{"compound": "extra F atom at the dangling bond of a C atom bound to three Si atoms near the interface in model 2 of SiO2 on the (0001) and (000-1) faces of 4H-SiC", "system": "1.0 Å into the 4H-SiC from interface 2, the C face, (000-1), of 4H-SiC against SiO2", "method": "r2SCAN meta-GGA", "remark": "one site in one model; shallow levels aren't counted; a lower structure may be missing", "q (stable for all EF in the 4H-SiC gap) [e]": 0.00}